Simulation summary

Calculations on MnTi3O8 (P63mc) with r²SCAN+U yield a Mn 3d orbital occupancy per atom of 4.8, a mean energy of the filled manganese 3d states measured from the valence band edge of -3.58 eV, a Ti 3d orbital occupancy per atom of 1.9, a mean energy of the filled titanium 3d states measured from the valence band edge of -3.15 eV, an O 2p orbital occupancy per atom of 4.9 and a mean energy of the filled oxygen 2p states measured from the valence band edge of -2.42 eV.

Calculations on C8H5BrO3 (P21/c) with r²SCAN+rVV10 yield a Br 4p orbital occupancy per atom of 5.0 and a mean energy of the filled bromine 4p states measured from the valence band edge of -2.04 eV.

Calculations on BiIrTe (P21/c) with r²SCAN+rVV10 yield a Te 5s orbital occupancy per atom of 1.8, a DOS-weighted average of E − EF over occupied Te 5s states of -12.39 eV, a Te 5p orbital occupancy per atom of 4.1 and a DOS-weighted average of E − EF over occupied Te 5p states of -4.25 eV.

Calculations on ordered BaMg1.5Zn0.5 (R-3m) with r²SCAN yield a Ba 5p orbital occupancy per atom of 6.0, a DOS-weighted average of E − EF over occupied Ba 5p states of -14.10 eV, a Zn 3d orbital occupancy per atom of 10 and a DOS-weighted average of E − EF over occupied Zn 3d states of -7.01 eV.

Calculations on Y4CuIn (C2/c) with r²SCAN yield an In 5p orbital occupancy per atom of 2.6 and a DOS-weighted average of E − EF over occupied In 5p states of -1.66 eV.

With r²SCAN, we obtain for Ag2Zr(PO4)2 (P-3) an Ag 4d orbital occupancy per atom of 9.9, a mean energy of the filled silver 4d states measured from the valence band edge of -0.88 eV, a Zr 4d orbital occupancy per atom of 1.7, a mean energy of the filled zirconium 4d states measured from the valence band edge of -4.74 eV, a P 3p orbital occupancy per atom of 1.1 and a mean energy of the filled phosphorus 3p states measured from the valence band edge of -5.75 eV.

With r²SCAN, we obtain for Zr2TiNi3PdAs4 (Pm) a Pd 4d orbital occupancy per atom of 9.1, a DOS-weighted average of E − EF over occupied Pd 4d states of -4.20 eV, an As 4s orbital occupancy per atom of 1.6, a DOS-weighted average of E − EF over occupied As 4s states of -12.17 eV, an As 4p orbital occupancy per atom of 3.8 and a DOS-weighted average of E − EF over occupied As 4p states of -4.32 eV.

Calculations on Ni9GeAs2 (P4/mmm) with r²SCAN yield an As 4s orbital occupancy per atom of 1.7, a DOS-weighted average of E − EF over occupied As 4s states of -12.87 eV, an As 4p orbital occupancy per atom of 3.7 and a DOS-weighted average of E − EF over occupied As 4p states of -5.98 eV.

With r²SCAN, we obtain for Li8Pb3 (R-3m) a Pb 6s orbital occupancy per atom of 1.6, a DOS-weighted average of E − EF over occupied Pb 6s states of -8.47 eV, a Pb 6p orbital occupancy per atom of 3.7 and a DOS-weighted average of E − EF over occupied Pb 6p states of -1.70 eV.

With r²SCAN, we obtain for Bi2CuMnS5 (Cmc21) a Bi 6s orbital occupancy per atom of 1.9, a DOS-weighted average of E − EF over occupied Bi 6s states of -10.77 eV, a Bi 6p orbital occupancy per atom of 2.2, a Cu 3d orbital occupancy per atom of 9.6, a DOS-weighted average of E − EF over occupied Cu 3d states of -2.25 eV and a Mn 3d orbital occupancy per atom of 5.3.

Calculations on CaLa2SbN (P4/mmm) with r²SCAN+rVV10 yield a Sb 5p orbital occupancy per atom of 3.9, a DOS-weighted average of E − EF over occupied Sb 5p states of -3.17 eV, a N 2p orbital occupancy per atom of 4.1 and a DOS-weighted average of E − EF over occupied N 2p states of -3.43 eV.

Calculations on NaInSnSe4 (I-4) with r²SCAN+rVV10 yield an In 5s orbital occupancy per atom of 1.0, a mean energy of the filled indium 5s states measured from the valence band edge of -5.58 eV, an In 5p orbital occupancy per atom of 1.6, a Sn 5s orbital occupancy per atom of 1.2, a mean energy of the filled tin 5s states measured from the valence band edge of -7.38 eV and a Sn 5p orbital occupancy per atom of 2.1.

With r²SCAN+rVV10, we obtain for NbBi2 (C2/m) a Nb 4d orbital occupancy per atom of 4.4, a DOS-weighted average of E − EF over occupied Nb 4d states of -1.94 eV, a Bi 6s orbital occupancy per atom of 1.7, a DOS-weighted average of E − EF over occupied Bi 6s states of -11.07 eV, a Bi 6p orbital occupancy per atom of 3.2 and a DOS-weighted average of E − EF over occupied Bi 6p states of -2.95 eV.

With r²SCAN, we obtain for Sc4AlC2S (P-6m2) a S 3p orbital occupancy per atom of 4.8 and a DOS-weighted average of E − EF over occupied S 3p states of -3.82 eV.

With r²SCAN, we obtain for TiVRuSn (F-43m) a Sn 5s orbital occupancy per atom of 1.3, a DOS-weighted average of E − EF over occupied Sn 5s states of -9.09 eV, a Sn 5p orbital occupancy per atom of 3.1 and a DOS-weighted average of E − EF over occupied Sn 5p states of -4.13 eV.

With r²SCAN+rVV10, we obtain for Cs2NiWS4 (Fddd) a Cs 5p orbital occupancy per atom of 6.0, a mean energy of the filled cesium 5p states measured from the valence band edge of -8.93 eV, a Ni 3d orbital occupancy per atom of 8.8, a mean energy of the filled nickel 3d states measured from the valence band edge of -1.31 eV, a W 5d orbital occupancy per atom of 4.8 and a S 3p orbital occupancy per atom of 4.7.

Calculations on BaBiO2F (P21/m) with r²SCAN yield a Ba 5p orbital occupancy per atom of 5.9, a mean energy of the filled barium 5p states measured from the valence band edge of -10.48 eV, a Bi 6s orbital occupancy per atom of 1.6, a mean energy of the filled bismuth 6s states measured from the valence band edge of -8.16 eV, a Bi 6p orbital occupancy per atom of 1.5 and a mean energy of the filled bismuth 6p states measured from the valence band edge of -2.83 eV.

Calculations on Nb6FePt (Pm-3) with r²SCAN yield a Nb 4d orbital occupancy per atom of 4.3, a DOS-weighted average of E − EF over occupied Nb 4d states of -2.15 eV, a Fe 3d orbital occupancy per atom of 6.6, a DOS-weighted average of E − EF over occupied Fe 3d states of -2.63 eV, a Pt 5d orbital occupancy per atom of 8.7 and a DOS-weighted average of E − EF over occupied Pt 5d states of -4.47 eV.

With r²SCAN, we obtain for HoCr4Al8 (I4/mmm) a Ho 5d orbital occupancy per atom of 2.3, a DOS-weighted average of E − EF over occupied Ho 5d states of -2.48 eV, a Cr 3d orbital occupancy per atom of 5.1, a DOS-weighted average of E − EF over occupied Cr 3d states of -2.46 eV, an Al 3p orbital occupancy per atom of 2.2 and a DOS-weighted average of E − EF over occupied Al 3p states of -3.67 eV.

With r²SCAN, we obtain for SrLaC4 (C2/m) a La 5d orbital occupancy per atom of 1.7, a DOS-weighted average of E − EF over occupied La 5d states of -3.89 eV, a La 4f orbital occupancy per atom of 0.2, a DOS-weighted average of E − EF over occupied La 4f states of -3.39 eV, a C 2p orbital occupancy per atom of 3.1 and a DOS-weighted average of E − EF over occupied C 2p states of -4.36 eV.

Calculations on Ba2CoIr (R3m) with r²SCAN+rVV10 yield a Ba 5p orbital occupancy per atom of 6.0, a DOS-weighted average of E − EF over occupied Ba 5p states of -14.01 eV, a Co 3d orbital occupancy per atom of 7.8, a DOS-weighted average of E − EF over occupied Co 3d states of -2.60 eV, an Ir 5d orbital occupancy per atom of 8.4 and a DOS-weighted average of E − EF over occupied Ir 5d states of -2.70 eV.

With r²SCAN+rVV10, we obtain for Cs7SbH2Br2 (Imm2) a H 1s orbital occupancy per atom of 1.6, a mean energy of the filled hydrogen 1s states measured from the valence band edge of -2.21 eV, a Br 4p orbital occupancy per atom of 5.8 and a mean energy of the filled bromine 4p states measured from the valence band edge of -4.37 eV.

With r²SCAN, we obtain for CaAg6Au6 (Immm) an Ag 4d orbital occupancy per atom of 9.9, a DOS-weighted average of E − EF over occupied Ag 4d states of -4.64 eV, an Au 5d orbital occupancy per atom of 9.8 and a DOS-weighted average of E − EF over occupied Au 5d states of -4.56 eV.

Calculations on Tl2Pb3PaSe6 (C2/m) with r²SCAN+rVV10 yield a Pa 6d orbital occupancy per atom of 2.4, a Pa 5f orbital occupancy per atom of 1.8, a mean energy of the filled protactinium 5f states measured from the valence band edge of -0.91 eV, a Se 4p orbital occupancy per atom of 4.5 and a mean energy of the filled selenium 4p states measured from the valence band edge of -3.03 eV.

With r²SCAN, we obtain for Y2Rh3PdGa4 (P-4m2) an Y 4d orbital occupancy per atom of 1.8, a DOS-weighted average of E − EF over occupied Y 4d states of -2.70 eV, a Rh 4d orbital occupancy per atom of 8.4, a DOS-weighted average of E − EF over occupied Rh 4d states of -2.63 eV, a Pd 4d orbital occupancy per atom of 9.2 and a DOS-weighted average of E − EF over occupied Pd 4d states of -3.73 eV.

Calculations on YMgPd4Al2 (R-3m) with r²SCAN yield an Y 4d orbital occupancy per atom of 1.8, a DOS-weighted average of E − EF over occupied Y 4d states of -2.58 eV, a Pd 4d orbital occupancy per atom of 9.4, a DOS-weighted average of E − EF over occupied Pd 4d states of -3.59 eV, an Al 3p orbital occupancy per atom of 2.4 and a DOS-weighted average of E − EF over occupied Al 3p states of -3.17 eV.

Calculations on LaCoAg (C2/m) with r²SCAN yield an Ag 4d orbital occupancy per atom of 9.7 and a DOS-weighted average of E − EF over occupied Ag 4d states of -5.11 eV.

With r²SCAN+U, we obtain for NiFeGaO4 (P4122) a Ni 3d orbital occupancy per atom of 8.2, a mean energy of the filled nickel 3d states measured from the valence band edge of -2.55 eV, a Fe 3d orbital occupancy per atom of 5.6, a mean energy of the filled iron 3d states measured from the valence band edge of -6.02 eV, a Ga 4s orbital occupancy per atom of 0.5 and a mean energy of the filled gallium 4s states measured from the valence band edge of -6.36 eV.

Calculations on manganese dihydrogen diphosphate (C2/c) with r²SCAN+U yield an O 2p orbital occupancy per atom of 5.1 and a mean energy of the filled oxygen 2p states measured from the valence band edge of -4.38 eV.

Calculations on Nb5Pd4P4 (I4/m) with r²SCAN yield a Nb 4d orbital occupancy per atom of 4.3, a DOS-weighted average of E − EF over occupied Nb 4d states of -2.92 eV, a Pd 4d orbital occupancy per atom of 9.1, a DOS-weighted average of E − EF over occupied Pd 4d states of -3.91 eV, a P 3p orbital occupancy per atom of 3.6 and a DOS-weighted average of E − EF over occupied P 3p states of -5.24 eV.

Calculations on C14H15BrO4S (P-1) with r²SCAN+rVV10 yield a S 3p orbital occupancy per atom of 2.8, a mean energy of the filled sulfur 3p states measured from the valence band edge of -4.84 eV, a Br 4p orbital occupancy per atom of 5.0 and a mean energy of the filled bromine 4p states measured from the valence band edge of -2.36 eV.

With r²SCAN+U, we obtain for Ac2NiO4 (I4/mmm) a Ni 3d orbital occupancy per atom of 8.2, a mean energy of the filled nickel 3d states measured from the valence band edge of -2.81 eV, an Ac 6d orbital occupancy per atom of 1.1, a mean energy of the filled actinium 6d states measured from the valence band edge of -3.07 eV, an Ac 5f orbital occupancy per atom of 0.4 and a mean energy of the filled actinium 5f states measured from the valence band edge of -2.62 eV.